Simulation summary

Calculations on a (010)-oriented SnPb5Se6 surface (C2/m) (6.4 Å thick film) with DFT (PBEsol) yield a γ_surf of 0.55 J m-2.
With PBE+D3(BJ), we obtain for a sheet of MoSeTe (R3m) (1 layer) an energy of cleavage of 0.61 J m-2.
Calculations on an isolated sheet of SnNbS4 (P2/m) (1-layer) with PBE+D3(BJ) yield a formation energy of -0.67 eV/atom.
With DFT (PBEsol), we obtain for the (11-20) surface of K4PtPd (R-3m) (5.4 Å film) a γ_surf of 0.22 J m-2.